Simulation summary

Q: What does GGA-PBEsol give for Sb at the Σ5 (210)[001] symmetric tilt grain boundary in fcc Cu (one solute atom per 0.86 nm²) (remark: only its sign in r2SCAN was checked against measurements)?
A: The Rice-Wang change in work of separation per solute atom, solute at its most stable site on either fracture surface (negative if embrittling) is -1.27 eV.

Q: What does rev-vdW-DF2//r2SCAN+rVV10 give for the removal of one surface atom as WO3(g) on initially bare W(110), after adsorbing 7.1 O per nm² (0.85 nm² cell) (remark: not checked against measurements; an upper bound)?
A: The ΔE_removal at the most favorable site found, with any ligands drawn from the surface is 10.86 eV.

Q: What does r2SCAN+rVV10 on rescaled rev-vdW-DF2 geometries give for a layer of atomic N on the Mo(110) surface (5.3 N atoms/nm²) (remark: the same calculation in rev-vdW-DF2 missed its lab check on pure metals)?
A: The mean adsorption energy per N atom (N taken from gaseous NH3 minus 3/2 H2, negative if exothermic) is -1.02 eV.

Q: What does optB88-vdW//r2SCAN+rVV10 give for the reaction MoF6 → MoF5* + F* on clean Ru(0001) surface (supercell area of 1.01 nm²) (remark: r2SCAN+rVV10 missed its lab check on barriers)?
A: The activation barrier from the adsorbed state is 0.04 eV and the apparent barrier (transition state vs. separated reactants) is -1.56 eV.

Task: estimate the HSE06 on r2SCAN geometries result for an O atom (bonded to 1 In and 3 Zn at 1.90 to 2.15 Å) in amorphous InGaZnO4 of low density (4.75 g/cm³) (defect-free, quenched sample 2) (remark: such values missed their lab check; a learned potential made the glass).
Answer: ¹⁷O NMR quadrupolar coupling parameter C_Q 1.49 MHz

Q: What does r²SCAN give for an O atom (bonded to 3 In and 1 Zn; 3.22 Å from the defect) at an O vacancy (charge 0; the missing O was bonded to 2 In and 1 Ga; nearest metals In at 1.5 Å, In at 1.6 Å, Ga at 2.9 Å, Ga at 3.1 Å and In at 3.4 Å) in amorphous In-Ga-Zn oxide (In:Ga:Zn = 3:1:2) (remark: such values missed their lab check; a learned potential made the glass; it may ionize in a larger cell; includes a lasting rearrangement of the glass)?
A: The ¹⁷O NMR quadrupolar coupling parameter C_Q is -1.91 MHz and the asymmetry parameter η of the electric field gradient tensor is 0.65.

Q: What does r2SCAN-D4//ωB97X-D3(BJ) give for the gas-phase ion-pair formation e⁻ + EtCpH → EtCp⁺ + H⁻ + e⁻ (parent molecule: 1-ethylcyclopentadiene) (remark: not checked against measurements; a ground state's spin is unsure)?
A: The E_th (thermochemical, 0 K) is 10.28 eV.

Task: estimate the r2SCAN+rVV10 result for the etch step *Ga + *AsH2 + HF(g) → *Ga-F + AsH3(g) (HF turning AsH2 into AsH3; once the site has reacted with 1 HF) on GaAs(110), with one OH on each top Ga and one H on each top As (cell area 1.35 nm²) (remark: not checked against measurements; the surface is metastable, as it has a lower form).
Answer: reactant adsorption energy before reaction (negative means binding) -0.94 eV

Q: What does rev-vdW-DF2 give for CH3C/CoAl(110) with mixed Al/Co termination (remark: this method missed its lab check)?
A: The E_form using CH4 gas and H2 gas as references is 1.17 eV.

Task: estimate the transition-state theory on r2SCAN+rVV10 result for the reaction TiCl4 → TiCl3* + Cl* on amorphous Al2O3 with 7.2 OH per nm² (1.11 nm² cell, gas at 10 Pa) (remark: this method missed its lab check on sticking probabilities; an unconfirmed saddle; one patch of a glass that a learned potential made; other bonds change too; the product can fall back, so it assumes a further step that takes 1 s; the saddle may be that of another motion; the slab has a lower form; with estimated vibrations).
Answer: common logarithm of the net per-site reaction rate in s⁻¹ at 150 °C, competition from other reactions ignored -3.5, common logarithm of the net per-site reaction rate in s⁻¹ at 250 °C, competition from other reactions ignored -3.0, common logarithm of the net per-site reaction rate in s⁻¹ at 350 °C, competition from other reactions ignored -4.1 and common logarithm of the net per-site reaction rate in s⁻¹ at 450 °C, competition from other reactions ignored -5.5

Task: estimate the GGA-PBEsol result for the band of the Ge-Si stretch of SiH3 bonded to Ge (mixed with the motion of the slab's own bonds; one mode per cell) at the reacting site after the step SiH4(g) → SiH3* + H* (at neighbouring atoms of two dimers in one row (bare Si and bare Ge)) on clean Si(001)-2×1 (2.4 nm² cell) (remark: the product may have lower forms).
Answer: mean bond length ⟨r⟩ of the stretching bonds 2.375 Å

Q: What does rev-vdW-DF2 give for the reaction TiBr4* + H* → TiBr3* + HBr* on Si/Ti-terminated C54-TiSi2(131) (axes a < b < c) (remark: this method puts whole depositions too far uphill)?
A: The reaction energy E_rxn, non-interacting separate adsorbates is 1.26 eV.